Computed values

| Compound | Symmetry | Functional | Result |
|---|---|---|---|
| La<sub>4</sub>Cu<sub>2</sub>ZnMoO<sub>12</sub> | C2/m | r²SCAN+U | lanthanum 5d occupation number per atom 1.1; centre of gravity of the occupied La 5d states with respect to the top of the valence band -2.67 eV; lanthanum 4f occupation number per atom 0.2; centre of gravity of the occupied La 4f states with respect to the top of the valence band -1.47 eV; copper 3d occupation number per atom 9.2; centre of gravity of the occupied Cu 3d states with respect to the top of the valence band -3.21 eV |
| Na<sub>2</sub>Li<sub>2</sub>PdO<sub>4</sub> | C2/m | r2SCAN | hole mass along the b-axis 1.5 m_0; hole effective mass along [100] 2.2 m_0 |
| Ru<sub>2</sub>Zn<sub>2</sub>P | P4/mbm | r2SCAN | modulus of the zinc nuclear quadrupole coupling e²Qq/h 20.3 MHz; maximum zinc nuclear quadrupole resonance (NQR) frequency 5.69 MHz; V<sub>zz</sub>(P) 12.1 ×10²¹ V/m²; (V<sub>xx</sub> − V<sub>yy</sub>)/V<sub>zz</sub> at the P site 0.00 |
| LaSc<sub>5</sub>Sb<sub>6</sub> | C2/m | HSE06 | calculated band-gap energy 0.0 eV |
| V<sub>5</sub>Mo<sub>4</sub>Re | P4/mmm | r2SCAN | vanadium 3d occupation number per atom 3.9; DOS-weighted average of E − E<sub>F</sub> over occupied V 3d states -1.79 eV; molybdenum 4d occupation number per atom 5.4; DOS-weighted average of E − E<sub>F</sub> over occupied Mo 4d states -2.22 eV; rhenium 5d occupation number per atom 6.0; DOS-weighted average of E − E<sub>F</sub> over occupied Re 5d states -2.85 eV |
| CaIrCu | Imma | r2SCAN | ε<sub>2</sub> at 3 eV excluding the intraband (Drude) term 11; ε<sub>2</sub> at 5 eV excluding the intraband (Drude) term 5.7 |
| BaCaTe<sub>2</sub> | R-3m | r²SCAN+rVV10 | mean net atomic charge of Ba from Bader analysis 1.39 e; mean net atomic charge of Ca from Bader analysis 1.49 e; mean net atomic charge of Te from Bader analysis -1.44 e |
| LaHfIn<sub>6</sub> | P4/mmm | r2SCAN | modulus of the hafnium nuclear quadrupole coupling e²Qq/h 818 MHz; maximum hafnium nuclear quadrupole resonance (NQR) frequency 175 MHz |